Computed values

| Crystal | Symmetry | Case | Method | Ag–P nearest-neighbour bond length for charge +1 [Å] | Silver displacement from the lattice site in the +1 charge state [Å] | Ag–P nearest-neighbour bond length for charge 0 [Å] | Silver displacement from the lattice site in the 0 charge state [Å] | Ag–P nearest-neighbour bond length for charge -1 [Å] | Silver displacement from the lattice site in the -1 charge state [Å] |
|---|---|---|---|---|---|---|---|---|---|
| ordered In₀.₅Al₀.₅P | P-4m2 | Ag_In defect | DD-RSH-CAM | 2.50 | 0.03 | 2.51 | 0.01 | 2.50 | 0.02 |